compound	system	theory	remark	magnitude of the electrostatic potential step across it [V]	thickness between its outer atomic planes [Å]
2D SnSiSeTe sheet with the SnS prototype structure, Si and Se on the upper face and Sn and Te on the lower face	second-lowest form kept from a search in a 2×2 cell, on the polar form's lattice, space group P1	r2SCAN+rVV10	not checked against measurements; only roughly relaxed, and may have returned to the polar or another known form	0.55	3.54